Simulation summary

Calculations on the reaction Si-O + H2S → Si-SH + H-O of one molecule with one Si-O bond in non-crystalline SiO₂ (at a typical Si–O–Si linkage of 158°, breaking bond 1.61 Å, target Si bonded to 4 O, leaving O to 2 Si) with r2SCAN+rVV10 (remark: barely checked against measurements; a learned potential made the glass; probably about 0.2 eV too low, to judge by coupled cluster on molecules) yield a saddle-point energy (isolated molecule + pristine glass taken as zero) of 2.04 eV and an Ea (from the molecule's lowest state next to the bond) of 2.44 eV.
Calculations on the reaction [C6H4N3]* + Ru(EtCp)2 → EtCp* + [C6H4N3]Ru(EtCp) (Ru(EtCp)2 = bis(ethylcyclopentadienyl)ruthenium) at a full inhibitor layer of benzotriazole (bound by benzotriazole + NH2* → C6H4N3* + NH3; 3.4 per nm²), less one molecule per cell, on amorphous Si3N4 with 4.3 NH2 and 4.3 NH per nm² (1.16 nm² cell) with optB88-vdW//r2SCAN+rVV10 (remark: not checked against measurements; from a constrained structure, not a true saddle; its edge-sharing tetrahedra may be unusually reactive; one patch of a glass that a learned potential made; the slab has a lower form) yield a TS energy relative to separated reactants of 4.01 eV and an Ea from the adsorbed state of 5.39 eV.
With r2SCAN+rVV10, we obtain for the reaction [C4H9S]* + HfCpCl3 → Cl* + [C4H9S]Hf(C5H5)Cl2 (HfCpCl3 = trichloro(cyclopentadienyl)hafnium) at a full inhibitor layer of butanethiol (bound by BuSH → C4H9S* + ½ H2; 5.7 per nm²), less one molecule per cell, on clean (0001) facet of Ru (cell footprint 1.57 nm²) (remark: not checked against measurements; from a constrained structure, not a true saddle) a TS energy relative to separated reactants of 0.92 eV and an Ea from the adsorbed state of 1.51 eV.
Calculations on the reaction [C2H5O]* + Ru(EtCp)2 → EtCp* + [C2H5O]Ru(EtCp) (Ru(EtCp)2 = bis(ethylcyclopentadienyl)ruthenium) at a full inhibitor layer of ethanol (bound by EtOH → C2H5O* + ½ H2; 6.7 per nm²), less one molecule per cell, on clean (110) facet of W (cell footprint 1.48 nm²) with r2SCAN+rVV10 (remark: not checked against measurements; an inhibitor lifts off the surface, over an unknown barrier; includes a rearrangement of the surface; the reference layer relaxed to a lower form; the top may be a constrained point on the way into the layer) yield a TS energy relative to separated reactants of 2.59 eV.